Computed values

According to r²SCAN+rVV10, a freestanding (101)-oriented tetragonal HfO2 (P42/nmc) thin film with a thickness of 6 cation layers (indexed on a 3.6 × 3.6 × 5.2 Å cell, bare, doped with 1 Ta for Hf and 1 N for O per 45 Å² cell, dopants in the outermost cation layer) (remark: not checked against measurements; the doped film is only metastable) has a solution energy (taking up monoclinic TaON and giving off monoclinic HfO2) of 0.339 eV per Ta and a dopant-induced shift in the vacuum-level step ΔE_vac (dopant side minus far side) of 0.07 eV.